{"compound": "H in place of one Pt atom 2.3 Å below the Pt(111) surface", "system": "H sits at the side of the vacancy, whose formation is included", "method": "BEEF-vdW on rescaled rev-vdW-DF2 geometries", "remark": "the same calculation in rev-vdW-DF2 missed its lab check on pure metals", "E_f(H_Pt) with μ_H = ½ E(H₂, g) and μ_Pt from bulk Pt [eV]": 0.52, "impurity segregation energy, E(this site) − E(same site type 4.6 Å deep) [eV]": -0.25}
{"compound": "magnesium oxide (MgO)", "space_group": "Fm3̄m", "system": "N_O-Ti_Mg, charge +2, spin 1/2, about C2v symmetry, nucleus: O with 6 Mg at 2.09 to 2.16 Å, 2.91 Å from the atom with the most spin, mean of 2 alike", "method": "r²SCAN on HSE06 geometries", "¹⁷O quadrupole coupling constant [MHz]": -1.17, "spin-up minus spin-down electron count in the atom's Voronoi cell [electrons]": 0.063}
{"compound": "the aqueous cleavage of the Si-Sb bond of SiH2(OH)-SbH2 (a cluster model of antimony-doped silicon) by NH2O⁻", "system": "3 further explicit waters, etchant at 1 mol/L, associative path", "method": "ωB97M-V/C-PCM//B3LYP-D4", "remark": "this method missed its lab check", "ΔG(separated reactants → product complex) at 25 °C [kJ mol⁻¹]": -81.5}
{"compound": "monoclinic HfO2", "space_group": "P21/c", "system": "Nb on Hf's site, charge 0, spin 1/2, about C1 symmetry, nucleus: Nb with 7 O at 2.00 to 2.26 Å, part of the defect and with the most spin", "method": "HSE06", "remark": "transition-metal guests' couplings missed their lab check; much of the isotropic part may be the PAW potential's error; the PAW potential put a test molecule's isotropic part far off; the orbital term is left out, and may be large", "⁹³Nb principal hyperfine coupling constant of smallest magnitude [MHz]": -28.2, "intermediate-magnitude principal value of the ⁹³Nb hyperfine tensor [MHz]": -332, "⁹³Nb HFC principal value (largest in magnitude) [MHz]": -395, "core-polarisation (CP) term in the isotropic HFCC of niobium-93 [MHz]": -49.8}
{"compound": "conversion of adsorbed Ir(acac)(CO)₂ into Ir(CH₃C(O)CC(CH₃)O)(CO)₂* and H* on Ir(211) pre-covered with 4.4 Al atoms nm⁻²", "system": "1.82 nm² cell, acac: acetylacetonate", "method": "optB88-vdW//rev-vdW-DF2", "remark": "the same calculation in rev-vdW-DF2 missed its lab check on clean surfaces' barriers; an adsorbed state may be short-lived; only an estimate, as no saddle converged", "energy barrier for the surface reaction from the adsorbed initial state [eV]": 0.31}
{"compound": "silicon nitride (Si₃N₄)", "system": "recoil event initiated on the silicon sublattice, β-Si₃N₄ lattice, 182 atoms, T = 0 K, primary knock-on atom with 4 bonds to N, launched about 3° off [0001] at 31° to the vector to a bonded neighbour, aimed to miss the Si atom 2.9 Å ahead by 0.1 Å", "method": "r²SCAN molecular dynamics", "remark": "not checked against measurements; there may be one vacancy fewer", "Ed (Frenkel defect, not necessarily of the primary knock-on atom) [eV]": 102}
{"compound": "adsorbed SiH₄ reacting with adsorbed F to give adsorbed SiH₃ plus adsorbed HF on the ZrSi₂(021) surface (axes c < a < b) terminated by Si", "method": "rev-vdW-DF2", "remark": "this method missed its lab check; only an estimate, as no saddle converged", "Ea relative to separately adsorbed reactants [eV]": 0.95}
{"compound": "clean Cu(111) surface", "system": "N atom (bonded to 2 C and Ti, and to Cu of the surface; one of 2 alike) of intact adsorbed Ti(NMe2)4, adsorption density 0.67 nm⁻²", "method": "r²SCAN ΔSCF on r²SCAN+rVV10 geometries", "remark": "not checked against measurements", "N 1s BE shift vs. N bonded to 2 C and Ti in Ti(NMe2)4(g) (adsorbate-free surface WF added) [eV]": 0.42, "initial-state part of the N 1s shift (relative to N bonded to 2 C and Ti in gaseous Ti(NMe2)4, after adding the adsorbate-free surface's work function) [eV]": 2.55, "final-state (screening) part of the N 1s shift (relative to N bonded to 2 C and Ti in gaseous Ti(NMe2)4, after adding the adsorbate-free surface's work function) [eV]": -2.13}
{"compound": "otherwise H-covered 4H-SiC(0001) with bilayer steps", "system": "reaction CH3* + H* → CH2* + H2(g) (elimination from an adsorbed fragment; the group's H leaves with the other site's H) at two neighbouring atoms of a step's edge (C-CH3 and C-H), 2.62 nm² cell", "method": "r²SCAN+rVV10", "zero-point correction to ΔE_rxn, to the separated products [eV]": -0.36}
{"compound": "thermal ALD of Ni on Ni(111) from Ni(Me-amd)2, then H2O", "system": "doses: 10 Pa for 2 s then 100 Pa for 10 s, with 5 s purges, Me-amd: N,N'-dimethylacetamidinate", "method": "a mean-field microkinetic model on rev-vdW-DF2 (worse than guessing on published processes)", "remark": "this model missed its lab check; may miss an oxide, with no Hubbard U; the model has no sink for the precursor's carbon, so any that stays limits growth; self-limited growth, with solid C favoured", "net Ni loading per cycle at T = 300 °C [atoms/nm²]": 1.1}
{"compound": "addition W((CH₃)₃CN)2(N(CH₃)₂)2(g) + NH₃(g) → W((CH₃)₃CNH)((CH₃)₃CN)(N(CH₃)₂)2(NH₂)(g)", "method": "ωB97M-V//ωB97X-D3(BJ)", "κ_Eck at 100 °C for the highest-lying TS": 6.3, "κ_Eck at 200 °C for the highest-lying TS": 2.8, "κ_Eck at 300 °C for the highest-lying TS": 2, "κ_Eck at 400 °C for the highest-lying TS": 1.6}
{"compound": "bare GaAs(110)", "system": "C atom (in C2H6N; bonded to 3 H and N; one of 2 alike) of the adsorbed product of the step Hf(NMe2)4 → Hf(NMe2)3* + NMe2*, coverage 0.74 per nm²", "method": "r²SCAN ΔSCF on r²SCAN+rVV10 geometries", "remark": "not checked against measurements; the product may have lower forms", "C 1s core-level shift (CLS) vs. C bonded to 3 H and N in gas-phase TDMAH, averaged over 8 such atoms [eV]": -0.88, "initial-state effect on the C 1s CLBE shift, referenced to C bonded to 3 H and N in Hf(NMe2)4 vapor, mean over 8 such atoms [eV]": 0.56, "final-state part of the C 1s binding-energy shift vs. the mean of 8 C atoms bonded to 3 H and N in gas-phase Hf(NMe2)4 [eV]": -1.44}
{"compound": "gas-phase ion-pair formation e⁻ + Mo(NtBu)Me → MoMe⁻ + NtBu⁺ (rearranged) + e⁻", "method": "CCSD(T)//ωB97X-D3(BJ)", "remark": "not checked against measurements; some of this molecule's thresholds have a large triples correction", "thermochemical reaction threshold ΔE(0 K) [eV]": 9.99}
{"compound": "reactant complex of the gas-phase ligand exchange Cu(acac)2 + SiH2I2 → Cu(acac)I + SiH2IOC(CH3)(CHC(CH3)(O))", "system": "doublet; acac: acetylacetonate", "method": "ωB97X-D3(BJ)", "S_rel (298 K, 1 bar, separated reactants as zero) [J/(mol K)]": -162.3, "sum of Hirshfeld atomic charges Σq over the fragment from reactant 1 [e]": -0.01, "spin density summed over the first reactant's atoms": 1.00}
{"compound": "the reaction H2O* → OH* + H* on Si-terminated NiSi2(111) precovered with 15.6 Si per nm²", "system": "1.15 nm² cell", "method": "optB88-vdW//rev-vdW-DF2", "remark": "the same calculation in rev-vdW-DF2 missed its lab check on clean surfaces' barriers; the surface itself rearranges", "energy barrier for the surface reaction from the adsorbed initial state [eV]": 0.29, "transition-state level on the energy profile, with the gas-phase reactant as zero [eV]": 0.08}
{"compound": "the transition state of the gas-phase oxidative addition Pt(CH2CHCH2)2 + N2H4 → Pt(CH2CHCH2)2(NH2)2", "system": "singlet path", "method": "ωB97X-D3(BJ)", "remark": "spin-contaminated", "nitrogen–nitrogen separation in the breaking bond [Å]": 2.03, "Mayer bond-order index for the dissociating N-N bond": 0.57, "r(Pt–N) of the shorter forming bond [Å]": 2.02, "transition-state Mayer bond order of the shorter forming Pt-N bond": 0.68, "interatomic distance of the longer forming Pt-N bond [Å]": 2.23, "Mayer bond order of the longer nascent Pt–N bond": 0.50}